formula; space group; theory; mean distance from the Cd site to its 4 nearest neighbours [Å]
CdZn2STeSe; C2, No. 5; r²SCAN; 2.635
Cd2Zn3Se3TeS; Cm, No. 8; HSE; 2.669
Ca3Cd2P4; C2/m; r²SCAN; 2.633
Cd3Zn3Te5Se; Cm, No. 8; r²SCAN+rVV10; 2.818
CdZn3SSe3; Cm, No. 8; HSE; 2.604
Cd2Sn2AsBiSb2; C2, No. 5; r²SCAN; 2.808
Cd2ZnO3; Cc, No. 9; r²SCAN; 2.196
MgCd2Se2Te; Cm, No. 8; r²SCAN; 2.723
Cu2CdIn2Se3S2; Cm, No. 8; r²SCAN; 2.624
Cd6S5Te; Cm, No. 8; r²SCAN; 2.597